Computed values

Sr2CaBN3 (space group P4/mmm), vacant nitrogen site (VN), site 1a at 0 0 0 / DD-RSH-CAM (remark: further charges may be stable) / (+3/+2) defect level above the top of the valence band: 0.71 eV / (+3/+2) defect level below the bottom of the conduction band: 1.47 eV / (+2/+1) defect level above the top of the valence band: 1.54 eV / (+2/+1) defect level below the bottom of the conduction band: 0.64 eV / (+1/0) defect level above the top of the valence band: 2.18 eV / (+1/0) defect level below the bottom of the conduction band: 0.00 eV
La3BeAlS7 (space group P6_3), zirconium substitutional on lanthanum (ZrLa) / r2SCAN with HSE06 band edges / emission linewidth at 300 K for hole capture by the 0 charge state: 0.37 eV
CaMnBi2 (space group P4/nmm), dilute limit of Cu doping / r2SCAN+rVV10 (remark: it replaces Mn) / solution energy at the solubility limit: 0.48 eV / solute relaxation volume: -7.2 Å³ per solute atom
(1 0 0)-oriented Ca2RuO4 surface (space group P2_1/c), top layer O, then Ca / r2SCAN / out-of-plane displacement of outer oxygen atoms (positive away from the slab centre): -0.02 Å
Cr0.75V0.25B2 (space group P6/mmm), configurationally random alloy / r2SCAN / alloy mixing energy E_mix: 7.2 meV atom⁻¹ / alloy interaction parameter: 0.115 eV per shared site / density ρ: 5.18 g/cm^3 / excess volume over the linear Vegard interpolation between end members: 0.4 %
(0 1 1)-oriented NaTbP2S6 surface (space group P-1), top layer S, then Na, from the bulk band edges / r2SCAN (remark: 4f levels left out) / valence band maximum below the vacuum level: 6.07 eV
tetragonal Zn2TiO4, self-trapped hole (STH) / r2SCAN / polaron binding energy: 0.47 eV / energy level above the valence band maximum: 1.29 eV / distortion energy E_dist: 0.82 eV / hopping barrier: 0.19 eV
(1 0 1)-oriented Cu3Sn(PO4)4 surface (space group Pm), top layer 2 O, then O, from the bulk band edges / HSE06 / valence band maximum below the vacuum level: 8.46 eV
(2 0 1)-oriented Y3ScO6 surface (space group Ia-3), top layer Y, then YO2 / r2SCAN / surface energy: 1.89 J m⁻²
Tl3Cu3Ta2S8 (space group C2), N on S's site, site 4c at 0.17 1.0 0.93 / r2SCAN+rVV10 with HSE06 band edges (remark: further charges may be stable) / zero-phonon line (ZPL) for electron capture at q = 0: 2.19 eV / relaxation energy for electron capture in charge state 0: 0.41 eV / average phonon energy for electron capture in charge state 0: 27 meV / classical electron capture barrier ΔEb (initial charge 0): 1.96 eV / PL peak position for radiative electron capture by the 0 charge state: 1.78 eV / photoluminescence linewidth at 300 K for recombination of a conduction-band electron with the defect in charge state 0: 0.36 eV
UPdSb (space group P63/mmc), (10-12) surface, ending in PdSb over 2 U / r2SCAN / tensile surface stress τ averaged over in-plane directions: 0.9 N/m
Gd2SnRuO7 (space group Fd-3m), configurationally random alloy / HSE06 / computed band gap: 2.11 eV
(1 0 0)-oriented ordered Hg0.5Zn0.5Te surface (space group Pmc2_1), top layer ZnTe, then HgTe, from the bulk band edges / HSE06 / valence band maximum below the vacuum level: 5.33 eV
R-Nb2O5 (space group C2/m), chromium substitutional on niobium (CrNb) / HSE06 / emission linewidth at 300 K for hole capture by the -1 charge state: 0.72 eV
(1 0 1)-oriented zircon-type TmPO4 surface, top layer Tm, then 2 O, from the bulk band edges / HSE06 (remark: 4f levels left out) / CBM depth below vacuum: -1.64 eV
Bi10Mo3O24 (space group C2), molybdenum on the bismuth site (MoBi), site 4c at 0.24 0.48 0.81, in the growth that favours it most / r2SCAN with HSE06 band edges (remark: From another starting structure this defect rearranged the whole cell, so a lower form exists, its energies are upper limits, and its levels may be wrong) / E_form (EF at midgap): 0.01 eV
zinc-blende GaP, gallium-vacancy-assisted migration of gallium-site hafnium, doubly negative / HSE06 / E_mig for 3D diffusion: 2.19 eV / highest solute-jump saddle-point energy Esp: 0.44 eV
Ba2CoWO6 (space group Fm-3m), neutral O vacancy, O-rich / r2SCAN+U / defect formation energy: 5.91 eV
β-Si3N4 (space group P63/m), P on Si's site next to a vacancy of Si / PBE0 (remark: the host may rearrange around P_Si–v_Si(+1); P_Si–v_Si can rearrange into a lower defect; v_Si can rearrange into a lower defect) / Eb ((P(Si)-Va(Si)) (q = +1) formed from P(Si) (q = +1) + Va(Si) (q = 0), energy cost of separating the pair): 0.58 eV
(2 1 0)-oriented ordered Mg0.25Hg0.75Se surface (space group P-43m), top layer half a layer of Hg, then half a layer of Se, Mg (out of MgHg) and 2 Se and, on the other side, top layer Hg (out of MgHg), then half a layer of Se, half a layer of Hg and 2 Se / r2SCAN+rVV10 / average surface energy of the two slab faces: 0.35 J m⁻² / mean tensile surface stress averaged over in-plane directions: 0.2 N/m
C (space group Fd-3m), B on C's site next to B on C's site / HSE06 / spin magnetic moment in the 0 charge state: 0 μB / spin magnetic moment in the -1 charge state: 1 μB / spin magnetic moment in the -2 charge state: 0 μB
hexagonal La2O3 (space group P-3m1), strontium–hydrogen defect pair (Sr(La)–H(i)) / HSE06 / (0/-2) defect level above the top of the valence band: 3.51 eV / (0/-2) defect level below the bottom of the conduction band: 1.79 eV
Al8C3N4 (space group R-3m), neutral C vacancy, site 6c at 0 0 0.19, C-rich / r2SCAN / defect formation energy: 0.06 eV
Cu2ScGaO4 (space group P-3m1), vacant oxygen site (VO), site 2d at 1/3 2/3 0.42 / r2SCAN with HSE06 band edges (remark: further charges may be stable) / photoluminescence linewidth at 300 K for recombination of a conduction-band electron with the defect in charge state +1: 0.43 eV